DFT results

According to PBEsol on HSE06 geometries, Cr on Ga's site in zinc-blende GaAs [F-43m] (charge -1, spin 2, about Cs symmetry, nucleus: As with 3 Ga at 2.41 to 2.44 Å and 1 Cr at 2.48 Å, 2.48 Å from the atom with the most spin) (remark: the isotropic part lacks core polarization; in a test radical the isotropic part was over 25% off the all-electron value) has an isotropic ⁷⁵As hyperfine coupling a of -31.8 MHz and an axial ⁷⁵As hyperfine coupling b (A∥ = a + 2b) of -6.84 MHz.
According to r²SCAN on HSE06 geometries, a pair made of scandium substituting for silicon and a carbon interstitial in 4H-carborundum [#186] (4H polytype, charge -2, spin 1/2, on the quasi-cubic site of Si, about Cs symmetry, nucleus: Sc with 5 C at 2.09 to 2.17 Å, part of the defect, 2.09 Å from the atom with the most spin) (remark: not checked against measurements; the sign means little, as η is near 1) has a quadrupole coupling eQVzz/h of ⁴⁵Sc of 21.4 MHz.
At the LC-ωPBE-D3(BJ)/SMD//B3LYP-D4 with no outer waters level, the aqueous conversion of [Ce(C2O4)2(OH)(H2O)2]²⁻ (distorted capped trigonal prismatic, doublet, ligand bound by 4 carboxyl O) to [Ce(C2O4)2(OH)(H2O)]²⁻ (trigonal prismatic, doublet, ligand bound by 4 carboxyl O) (balanced by liquid water; ligand, in any protonation state: oxalate) (remark: not checked against measurements) shows a standard Gibbs energy change at 25 °C of -12.3 kJ/mol.
At the LAK on r²SCAN geometries level, an O atom (bonded to 1 In and 3 Zn; 3.15 Å from the defect) at an O vacancy holding one H (charge +1; as H on metal; the missing O was bonded to 1 In and 3 Zn; nearest metals Zn at 1.9 Å, Zn at 1.9 Å, In at 2.4 Å, Zn at 2.8 Å and In at 3.0 Å) in amorphous In-Zn oxide (In:Zn = 1:2) (remark: such values missed their lab check; a learned potential made the glass; includes a lasting rearrangement of the glass) shows a quadrupole coupling C_Q of ¹⁷O of 2.67 MHz.